Formula & Symmetry & Method & Result \\
\hline
Tl₃In₃CrBr₈ & C2/m & r2SCAN+U+rVV10 & average partial charge on thallium by Bader partitioning 0.67 e; average partial charge on indium by Bader partitioning 0.73 e; average partial charge on chromium by Bader partitioning 1.29 e; average partial charge on bromine by Bader partitioning -0.69 e \\
HoFe₂B₂ & I4/mmm & DFT (r2SCAN) & average partial charge on holmium by Bader partitioning 1.64 e; average partial charge on iron by Bader partitioning 0.14 e; average partial charge on boron by Bader partitioning -0.96 e \\
Nd₅Cu₅O₁₃ & P2/m & DFT (r2SCAN) & average partial charge on neodymium by Bader partitioning 2.20 e; average partial charge on copper by Bader partitioning 1.12 e; average partial charge on oxygen by Bader partitioning -1.28 e \\
Au₉Ga₂Bi & P6/mmm & DFT (r2SCAN) & average partial charge on gold by Bader partitioning -0.22 e; average partial charge on gallium by Bader partitioning 0.72 e; average partial charge on bismuth by Bader partitioning 0.54 e \\